Calculated properties

[ωB97M-V//ωB97X-D3(BJ)] gaseous Cu(dmae)2, name: bis(2-dimethylaminoethoxo)copper: weight of Cu-centered 3d orbitals in the rearranged anion's excess-electron orbital = 55 %, weight of O-centered 2p orbitals in the rearranged anion's excess-electron orbital = 25 %, weight of Cu-centered 4s orbitals in the rearranged anion's excess-electron orbital = 11 %, RMS radius of the excess-electron orbital in the rearranged anion = 1.6 Å